Simulation summary

formula & space group & system & functional & remark & interaction energy of the pair (negative for attraction) [eV] \\
\hline
Mo$_{2}$SSe$_{7}$TiW & P1, no. 1 & dopants on mutually distant sites & r2SCAN+D3(BJ) & doubtful: the reference from which the result counts may be unsound & 0.112 \\
Bi$_{2}$Hg$_{13}$Se$_{9}$Te$_{6}$ & P1, no. 1 & dopants close together & rMS-RPBEl & doubtful: it includes the strain energy of another functional's geometry & -0.411 \\
Al$_{19}$Ga$_{3}$In$_{2}$Sb$_{24}$ & P31m, no. 157 & dopants close together & r2SCAN+D3(BJ)-ATM & - & 0.076 \\
Sc$_{7}$Se$_{12}$Te$_{2}$Y$_{7}$ & P1, no. 1 & dopants close together & r²SCAN & doubtful: the cell, or its vacuum, may be too small for this result & -0.039 \\
PdW15 & R-3m & far pair & vdW-DF3-opt1 & doubtful: it includes the strain energy of another functional's geometry & -0.099 \\
IrPd$_{4}$Pt$_{5}$Si$_{5}$ & C2, no. 5 & middle impurity pair & HSE & doubtful: it includes the strain energy of another functional's geometry & -0.007 \\
In$_{7}$O$_{12}$Pb & P$\bar{1}$, no. 2 & dopants on mutually distant sites & MACE-MPA-0+D3(BJ) (machine-learned potential) & - & 0.139 \\
B$_{7}$GaNb$_{6}$Ti$_{2}$ & Cm, no. 8 & dopants close together & HSE & doubtful: it includes the strain energy of another functional's geometry & 0.199 \\
CdIn5Al2Sb8 & P-4 & middle pair & PET-MAD-S 1.6 (machine-learned potential) & - & 0.170 \\
MoTa$_{12}$W$_{5}$ & P$\bar{1}$, no. 2 & dopants close together & OFR2 & doubtful: it includes the strain energy of another functional's geometry & 0.001 \\
Al$_{8}$NbPt$_{6}$ & P$\bar{3}$1m, no. 162 & dopants on mutually distant sites & HSE & doubtful: it includes the strain energy of another functional's geometry & -0.033 \\
F$_{16}$Rb$_{6}$S$_{2}$Zr$_{3}$ & P1, no. 1 & dopants close together & CHGNet 0.3.0 (machine-learned potential) & - & -2.305 \\